Simulation summary

Pb2Hg2S3Te (R3m) / r2SCAN meta-GGA / volume 33 A^3/atom
TiAg2Al4 (R-3m) / r2SCAN meta-GGA / volume 17 A^3/atom